DFT results

Zr2NiSi2 (space group C2/m), Sb substituting for Si (4-fold site), 1 in 12 by r2SCAN+rVV10 -> density of states within about 0.4 eV of the Fermi level 0.517 states/eV per atom
SrMg$_2$CrN$_4$ (space group Pmn2$_1$, no. 31), N-site S (site 1 of 3), 1 in every 16 substituted by HSE06 -> lattice constant a 7.145 Å, lattice constant b 5.825 Å, lattice constant c 5.459 Å, mean distance from the doped site to its nearest neighbour 2.253 Å, change in volume per atom 4.851 %
Au$_3$Sn$_3$BiSb$_2$ (space group P1, no. 1) by r2SCAN -> density of states within about 0.4 eV of the Fermi level 0.413 states/eV per atom, energy of mixing from AuSnSb and AuSnBi in the R3 structure -1.682 meV/atom
Co$_3$PtCu$_5$ (space group Fmm2, no. 42) by r2SCAN -> density 10.74 g/cm³, mean distance to the nearest neighbour 2.480 Å, lattice constant a 3.689 Å, lattice constant b 10.59 Å, lattice constant c 10.92 Å, mean distance from Co to its 12 nearest neighbours 2.551 Å
KCuTe (space group P-6m2), neutral K interstitial, 24-atom cell by HSE06 -> calculated widest gap near the Fermi level 1.099 eV, calculated gap between filled and empty levels 0.000 eV
Au$_2$CuIn (space group I$\bar{4}$m2, no. 119) by r2SCAN+SOC -> density of states within about 0.4 eV of the Fermi level 0.283 states/eV per atom
CsRbPtC$_2$(11$\bar{2}$0) surface (space group P3m1, no. 156), slab thickness = 8.2 Å by HSE12 -> ionization potential 2.77 eV
K$_2$YBiS$_4$ (space group P2/m, no. 10), neutral antisite Y on the K sublattice (site 2 of 2), 32-site supercell by HSE06 -> calculated widest gap near the Fermi level 2.779 eV, calculated gap between filled and empty levels 0.000 eV
NiAl12 (space group Im-3), (001) surface, 11.2 Å film by PBEsol -> surface energy 1.07 J/m²
BeZn$_3$SeTe$_3$(010) surface (space group Cm, no. 8), slab thickness = 10.3 Å by HISS -> calculated smallest direct gap 3.070 eV
Ge$_4$S$_2$SeTe(010) surface (space group P2$_1$/m, no. 11), slab thickness = 5.9 Å by r2SCAN -> ionization potential 4.82 eV
Rh$_4$ScSn$_7$ (space group Amm2, no. 38), far configuration by PBEsol -> density of states within about 0.4 eV of the Fermi level 0.420 states/eV per atom, interaction energy of the pair (negative for attraction) 0.111 eV
La$_2$Y$_2$Sc$_2$O$_9$ (space group Cm, no. 8), neutral antisite Y on the La sublattice (site 1 of 2), 30-site supercell by r2SCAN -> mean outward shift of the defect site's first shell of neighbours -0.079 Å, largest shift of a host atom 0.126 Å
RuIr8, (110) film, about 12 Å thick ({100} on the underlying cubic axes), with Au for the outermost Ir by r2SCAN -> work function 5.16 eV
elpasolite Rb$_2$NaCrF$_6$(110) surface, slab thickness = 5.9 Å by HSE06 -> electron affinity 1.65 eV
Sc$_3$P (space group Pnma, no. 62) by PET-OMat-S (machine-learned potential) -> volume 20.6 Å³ per atom
MgCdSSe (space group Cm), (010) surface, 6.3 Å film by PBEsol -> ionization potential 6.04 eV
NaLa2FeO6 (space group R-3), neutral Fe-on-La antisite, 30-atom cell by r2SCANh -> calculated widest gap near the Fermi level 2.345 eV, calculated gap between filled and empty levels 2.345 eV, net spin moment of the cell 14 μB, largest spin moment on one atom 4.083 μB
InHBr(001) surface (space group C2/m, no. 12), slab thickness = 13.4 Å by PBEsol -> surface energy 0.10 J/m²
Zn3Al2Te6 (space group R3), neutral Zn interstitial, 33-atom cell by HSE06 -> calculated widest gap near the Fermi level 1.438 eV, calculated gap between filled and empty levels 1.438 eV
Hf$_4$AlP (space group I422, no. 97) by HISS -> calculated band gap 0.00 eV
Hf$_5$S$_5$Se$_3$Te$_2$ (space group Cm, no. 8), neutral S monovacancy (site 3 of 5), 30-site supercell by r2SCAN+D3(BJ) -> mean outward shift of the defect site's first shell of neighbours 0.327 Å, largest shift of a host atom 0.383 Å
YPdBC (space group P4/nmm), neutral B vacancy, 32-atom cell, from the pure elements by r2SCAN -> defect formation energy 2.52 eV
Ge$_6$SSe$_4$Te (space group P3m1, no. 156), neutral antisite S on the Se sublattice (site 4 of 4), 36-atom host supercell, chemical potentials taken from the elemental phases by PBEsol -> defect formation energy -0.04 eV